First-principles data

diamond cubic Si [Fd-3m], Pt on Si's site next to interstitial H, charge +1, Cs symmetry, local vibrational mode: the 2nd highest of 2, mainly a stretch of Si-H
functional: r2SCAN meta-GGA
remark: the structure may be metastable in r2SCAN; may depend on the cell's size and k-points
fractional contribution of the defect's hydrogen atom to the kinetic energy of the mode: 0.95
fraction of the mode's kinetic energy on a Si atom 1.77 Å from the defect's H atom: 0.04
angle of the mode eigenvector to a ⟨111⟩ axis at the defect's hydrogen atom: 26 °

4H-SiC [P63mc], C–C complex (C_i–C_Si), 4H polytype, charge +2, Cs symmetry, local vibrational mode: the 3rd highest of 5
functional: r2SCAN meta-GGA
mode kinetic energy fraction on one of the two defect C atoms: 0.56
fractional contribution to the mode's kinetic energy from one C neighbor 1.47 Å from the defect C (top contributor of 2 such neighbors): 0.21
mode localisation by kinetic energy fraction on the more weakly participating of 2 C neighbours 1.47 Å from the defect's C: 0.19
polar angle θ of the displacement relative to c (one C of the two in the defect): 35 °

quartz (SiO2) [P3221], S–B complex (S_O–B_Si), charge 0, C1 symmetry, local vibrational mode: the highest of 4, mainly a stretch of O-B
functional: r2SCAN meta-GGA
fractional contribution of the defect's boron atom to the kinetic energy of the mode: 0.45
fraction of the mode's kinetic energy on one O atom 1.37 Å from the defect B atom: 0.34
fraction of the mode's kinetic energy on one O atom 1.38 Å from the defect B atom: 0.03
angle between the c axis and the displacement of the defect B atom: 47 °